We ran r2SCAN on triclinic WIn₂SrTe₆ in P1̄ and found that its atomic volume is 36.4 A^3/atom.

We ran r2SCAN+U on monoclinic CrMnO₃ in Cc and found that its calculated VBM–CBM gap is 0.44 eV.

We ran r2SCAN+rVV10 on monoclinic Cu₃As₂ in C2/m and found that its ΔH_f is 0.04 eV/atom.

When Heusler Pd2TiSn in Fm-3m is calculated with r2SCAN+rVV10, the calculated density is 9.64 g/cm3, the energy above the convex hull of competing phases is 17 meV per atom, the cohesion energy is 4.95 eV/atom and the electronic DOS g(E_F) is 0.57 per eV per atom.

We ran r2SCAN on cubic Ir₉Os₃Fe₄ in Pm3̄n and found that its atomic volume is 13.7 A^3/atom.

When Nb4P3N in P63/mmc is calculated with r2SCAN+rVV10, the calculated density is 6.84 g/cm3, the energy above the convex hull of competing phases is 97 meV per atom, the cohesion energy is 6.42 eV/atom and the electronic DOS g(E_F) is 0.22 per eV per atom.

When trigonal Berthollet's salt (KClO₃) in P3m1 is calculated with r2SCAN, the calculated density is 2.43 g/cm3, the energy above the convex hull of competing phases is 147 meV per atom and the cohesion energy is 2.90 eV/atom. When KClO3 (P21/m) is measured, the density is 2.34 g/cm³ (290 K).

When tetragonal NiGe₃₅Si₄ in I4̄ (double counting: fixed, bands: pbesol, kelvin: 600) is calculated with PBEsol+DMFT at 600 K with a fixed double counting, paramagnetic, the paramagnetic DMFT band gap is 0.0 eV, the mass enhancement m*/m from DFT+DMFT is 1.04, the electronic specific heat coefficient γ per formula unit from dynamical mean-field theory is 21.1 mJ/(mol K²), the largest persistent on-site moment along one axis in the paramagnetic DMFT solution is 0.09 μ_B and the maximum DMFT instantaneous local moment √⟨m_z²⟩ is 0.98 μ_B.

We ran r2SCAN+U+rVV10 on trigonal CrSc₅Fe₃Cu₃O₁₅ in P31m and found that its atomic volume is 11.7 A^3/atom.

We ran r2SCAN+rVV10 on monoclinic SnCu₂PS₄F in P2₁/c and found that its atomic volume is 18.9 A^3/atom.

We ran r2SCAN on the (112̄2) face of trigonal InRhNi₄ in P3m1 and found that its E_surf is 1.61 J/m².

When RuSF2 in P21/c is calculated with r2SCAN+rVV10, the ΔH_f is -1.44 eV/atom.

We ran r2SCAN on rhombohedral Al₃FeC₃ in R3m and found that its modulus of rigidity is 84 GPa and its E is 214 GPa.

When Li2C2O4·8H2O in P-1 is calculated with r2SCAN, the atomic volume is 7.4 A^3/atom.

When hexagonal RhSb in P6₃/mmc (nonmagnetic calculation) is calculated with r2SCAN+rVV10, the calculated density is 9.84 g/cm3, the cohesion energy is 4.83 eV/atom and the electronic DOS g(E_F) is 0.425 per eV per atom. Experiment gives RhSb (Pnma) a density of 10.27 g/cm³ (X-ray density).

When monoclinic Ni₂La₅As in C2/c is calculated with r2SCAN (remark: the magnetic order is undecided), the net magnetic moment μ is 0.02 μB per atom.